Calculated properties

- KFe2As2 (space group I4/mmm), under uniaxial strain of -3% in the [110] direction: PBE net magnetic moment 0.4 μB per atom
- Hf2TiNbN4 (space group Pmn21): PET-OMAD-S (machine-learned potential) shear modulus (Hill average) 141.8 GPa, Young's modulus (Hill average) 359.6 GPa, Poisson's ratio (Hill average) 0.267, longitudinal speed of sound in a polycrystal 6.431 km/s, transverse speed of sound in a polycrystal 3.624 km/s, elastic Debye temperature 545.7 K
- Sr2ZrPbO6 (space group C2/m), same cell size and shape as Sr2ZrSnO6: PBE (remark: doubtful) hole mass (harmonic mean over directions) 0.940 m_e
- D0a MoNi3: SCAN (remark: doubtful: it includes the strain energy of another functional's geometry) formation energy 0.0 eV per atom
- HfCo4Al8 (space group I4/mmm), (110) in-plane biaxial strain of +4.5%: PBEsol strain normal to the (110) plane -2.553 %
- AgTaO3 (space group Pm-3m), on the lattice of KTaO3: PBE calculated smallest direct gap 2.265 eV
- RuSi (space group P63/mmc), initially NiAs-type: PBE (remark: doubtful) mean Fermi velocity 2.456 10⁵ m/s
- W2MoO9 (space group P-3m1), (11-20) in-plane biaxial strain of +1.2%: HSE06@PBE calculated band gap 1.9 eV
- Li2AuSn (space group F-43m), (111) in-plane biaxial strain of -1.2%: SevenNet-l3i5 (machine-learned potential) energy relative to the unstrained cell 1.447 meV/atom, mean in-plane stress, positive in tension -1.104 GPa
- Ru4GeSn3 (space group R3): PET-MAD-S 1.6 (machine-learned potential) (remark: without LO-TO splitting) highest zone-center phonon frequency 246 cm⁻¹
- RuCo2Si6 (space group Immm), under 7.5 GPa pressure: PBEsol longest distance from Ru to its first shell of neighbours 2.406 Å, change in volume -3.575 %
- NaLaCu10 (space group P6/mmm): PBEsol density 7.554 g/cm³, mean distance to the nearest neighbour 2.536 Å, lattice constant a 5.026 Å, lattice constant c 8.013 Å, mean distance from the Cu site to its first shell of neighbours 2.487 Å